DFT results

When MnInCrO4 (Imma, orthorhombic) (at 600 K) is calculated with r2SCAN+U, the upper cut-off frequency enclosing 50% of the integrated spectral thermal conductivity κ(ω) for 100 nm grains is 80 1/cm and the upper cut-off frequency enclosing 90% of the integrated spectral thermal conductivity κ(ω) for 100 nm grains is 246 1/cm.
When CuCoAlSe4 (P4_122, tetragonal) (at 600 K) is calculated with DFT (r2SCAN), the upper cut-off frequency enclosing 50% of the integrated spectral thermal conductivity κ(ω) for 100 nm grains is 52 1/cm and the upper cut-off frequency enclosing 90% of the integrated spectral thermal conductivity κ(ω) for 100 nm grains is 112 1/cm.
We ran r2SCAN+U on K2NiF4 (I4/mmm, tetragonal) (at 300 K) and found that its upper cut-off frequency enclosing 50% of the integrated spectral thermal conductivity κ(ω) for 100 nm grains is 77 1/cm and its upper cut-off frequency enclosing 90% of the integrated spectral thermal conductivity κ(ω) for 100 nm grains is 269 1/cm.
When Ir3Si4 (Pnma, orthorhombic) (at 600 K) is calculated with DFT (r2SCAN), the upper cut-off frequency enclosing 50% of the integrated spectral thermal conductivity κ(ω) for 100 nm grains is 74 1/cm and the upper cut-off frequency enclosing 90% of the integrated spectral thermal conductivity κ(ω) for 100 nm grains is 150 1/cm.